First-principles data

According to r2SCAN+rVV10, Sc-doped antipolar orthorhombic Pbca HfO2 with 6.25% Sc on the cation sites and 1.56% charge-compensating O vacancies on the O sites (Hf30Sc2O63 SQS supercell, one configuration, matched to the polar phase's (111) plane at +3% biaxial strain, own lowest-energy orientation) has a mean Bader net atomic charge on scandium of 2.12 e, a mean Bader net atomic charge on hafnium of 2.73 e and a mean Bader net atomic charge on oxygen of -1.37 e.
At the r2SCAN+rVV10 level, tetragonal P42/nmc Hf0.5Zr0.5O2 with Sc substituting 3.12% of the cation sites and H substituting 1.56% of the anion sites (zero external stress, random alloy modelled by one Zr16Hf15ScO63H SQS) shows a mean Bader net atomic charge on scandium of 2.11 e, a mean Bader net atomic charge on hafnium of 2.74 e, a mean Bader net atomic charge on zirconium of 2.70 e, a mean Bader net atomic charge on oxygen of -1.36 e and a mean Bader net atomic charge on hydrogen of -0.64 e.
At the r2SCAN+rVV10 level, monoclinic P21/c ZrO2 co-doped with Sc (12.5%) and W (6.25%) on the cation sublattice (zero external stress, random alloy modelled by one Zr26Sc4W2O64 SQS) shows a mean Bader net atomic charge on scandium of 2.13 e, a mean Bader net atomic charge on zirconium of 2.68 e, a mean Bader net atomic charge on tungsten of 3.13 e and a mean Bader net atomic charge on oxygen of -1.32 e.
At the r2SCAN+rVV10 level, Sc-doped antipolar orthorhombic Pbca HfO2 with 12.5% Sc on the cation sites and 3.12% charge-compensating O vacancies on the O sites (Hf28Sc4O62 SQS supercell, one configuration, matched to the polar phase's (111) plane at +2% biaxial strain, own lowest-energy orientation) shows a mean Bader net atomic charge on scandium of 2.13 e, a mean Bader net atomic charge on hafnium of 2.72 e and a mean Bader net atomic charge on oxygen of -1.37 e.